Calculated properties

1. amorphous InGaZnO4, O atom (bonded to 1 In, 1 Ga and 1 Zn at 1.79 to 2.16 Å), defect-free, quenched sample 5: r2SCAN with semicore states (remark: such values missed their lab check; a learned potential made the glass) quadrupole coupling C_Q of ¹⁷O 4.94 MHz